Formula & Case & Method & Remark & ETS (vs. free gas + empty glass) [eV] & ΔE‡ relative to the molecule's lowest minimum beside the bond [eV] \\
\hline
amorphous Ta2O5 network & reaction Ta-O + CH3OH → Ta-OCH3 + H-O of one molecule with one Ta-O bond, at one 1.9 Å bond picked for a low transition state, with the attacked Ta bonded to 6 O, and the leaving O to 2 Ta at an angle of 130° to the bond & r2SCAN on r2SCAN+rVV10 geometries & barely checked against measurements; a learned potential made the glass; other bonds change too; probably about 0.2 eV too low, to judge by coupled cluster on molecules; the search is unsure in glasses with a metal; the attacked bond doesn't fully break & 0.54 & 0.38 \\